DFT results

According to r²SCAN+rVV10, RhSiTe3 (R-3) has an occupied Te 5p band center relative to the valence band maximum of -3.06 eV.

According to r²SCAN+U, PuAg2NaCl6 (R-3) has an occupied Cl 3p band center relative to the valence band maximum of -2.99 eV.

According to r²SCAN+rVV10, ZnGe2Br6 (C2/c) has an occupied Br 4p band center relative to the valence band maximum of -2.40 eV.

According to r²SCAN+rVV10, AlRb3Sb2 (Ibam) has an occupied Sb 5p band center relative to the valence band maximum of -1.28 eV.

At the r²SCAN+rVV10 level, ULi2Rb2Se4 (C2/m) shows an occupied Se 4p band center relative to the valence band maximum of -2.14 eV.

According to r²SCAN+rVV10, GaLiK2Sb2 (Ibam) has an occupied Sb 5s band center relative to the valence band maximum of -8.54 eV, a Sb 5p orbital occupancy per atom of 4.2 and an occupied Sb 5p band center relative to the valence band maximum of -1.64 eV.

According to r²SCAN+rVV10, ThLiCsSe3 (Cmcm) has an occupied Se 4p band center relative to the valence band maximum of -1.15 eV.

According to r²SCAN+rVV10, HgTlBr3 (P21/m) has an occupied Br 4p band center relative to the valence band maximum of -1.67 eV.